Calculated properties

Formula; System; Functional; Remark; Result
reaction MoCp2* → Mo(cyclo[CCHCHCHCH])(Cp)* + H* on Mo(110); -; harmonic transition-state theory on rev-vdW-DF2; this method missed its lab check on barriers; "log10 kf(200 °C) in s⁻¹ 5.5; log10 kf(300 °C) in s⁻¹ 6.8; log10 kf(400 °C) in s⁻¹ 7.7; log10 of the backward rate constant in site⁻¹ s⁻¹ at 300 °C and unit coverages 0.6"
CH2C(C)CH* → CH2CC* + CH* on CN-precovered Ru(0001) (3.9 CN/nm²); A = 1.02 nm²; harmonic transition-state theory on RPBE//rev-vdW-DF2; -; "log10 kf(200 °C) in s⁻¹ 8.3; log10 kf(300 °C) in s⁻¹ 9.2; log10 kf(400 °C) in s⁻¹ 9.9"
the reaction Rh(acac)3* + H* → Rh(acac)2* + Hacac* on Rh(111) precovered with 7.6 H per nm²; 1.57 nm² cell, Hacac: acetylacetone (enol), acac: acetylacetonate; harmonic transition-state theory on optB88-vdW//rev-vdW-DF2; "the same calculation in rev-vdW-DF2 missed its lab check on clean surfaces' barriers; the barrier may be too high, as the path starts above the reactants' lowest state; DFT didn't follow the whole path; may be too fast, as any rise to the separated fragments isn't counted"; "200 °C forward rate constant per site at unit coverages, log10(k/s⁻¹) -4.3; 300 °C forward rate constant per site at unit coverages, log10(k/s⁻¹) -0.9; 400 °C forward rate constant per site at unit coverages, log10(k/s⁻¹) 1.5"